Calculated properties

crystal & space group & theory & remark & formation energy per atom [eV/atom] & measured \\
\hline
δ-MoN & P63mc & PBE+D2 & doubtful: it includes the strain energy of another functional's geometry & -0.56 & MoN (phase not stated): formation enthalpy -0.369 eV/atom \\
Sb4As3I3 & Cm, no. 8 & PBE+D3(BJ) & - & -0.14 & - \\
NiWO4 & P2/c & DFT-PBE & - & -1.68 & formation enthalpy -270.9 kcal/mol (298 K) \\
KLaIrO4 & I4mm, no. 107 & DFT-PBEsol & - & -1.92 & - \\
MgSn5O6 & Cm, no. 8 & r2SCAN+D3(BJ) & - & -1.61 & - \\
InGa6Sb7 & R3m & DFT-PBE & - & -0.14 & - \\
WC-type NbN & P-6m2, no. 187 & DFT-PBE & - & -1.17 & NbN (phase not stated): formation enthalpy -59 kcal/mol (298 K) \\
Sr2PbHfO6 & Fm-3m & rSCAN & doubtful: it includes the strain energy of another functional's geometry & -2.80 & - \\
PdPt3Ge2Si2 & Pm, no. 6 & MACE-MPA-0 (machine-learned potential) & - & -0.57 & - \\
BaBeTe2 & R-3m, no. 166 & DFT-PBEsol & - & -0.59 & - \\
YInAlAs3 & I4mm, no. 107 & DFT-PBE & - & -0.52 & - \\
Sc2InGaS6 & R3, no. 146 & SevenNet-l3i5 (machine-learned potential) & - & -1.17 & - \\
Ti2NbMoC4 & R3m, no. 160 & DFT-PBE & - & -0.61 & - \\
CoPd3Ni2Si3 & I-4m2, no. 119 & DFT (LDA) & doubtful: it includes the strain energy of another functional's geometry & -0.17 & - \\
MgZr2As3Cl & P4/mmm, no. 123 & AM05 & - & -0.97 & - \\
HfTi3Si4 & Pm, no. 6 & DFT (r2SCAN) & doubtful: it includes the strain energy of another functional's geometry & -0.79 & - \\
In4Al2As3Sb3 & P3m1, no. 156 & PET-OMat-S (machine-learned potential) & - & -0.18 & - \\
Mg6AuSb & Amm2, no. 38 & DFT (r2SCAN) & - & -0.20 & - \\
B4N3As & Imm2 & PBE+D3(BJ) & - & -0.23 & - \\
HfIr2 & Fd-3m, no. 227 & DFT-PBEsol & - & -0.65 & - \\
CeCu3GaAl & P2/m, no. 10 & DFT (LDA) & - & -0.34 & - \\
Hf4Al3 & P6/mmm, no. 191 & DFT (r2SCAN) & doubtful: it includes the strain energy of another functional's geometry & -0.44 & - \\
Ag2MnAlF7 & Ima2, no. 46 & PBE+U & - & -2.67 & - \\
In2GaAlSb4 & P3m1, no. 156 & PBE+D3(BJ) & doubtful: it includes the strain energy of another functional's geometry & -0.03 & - \\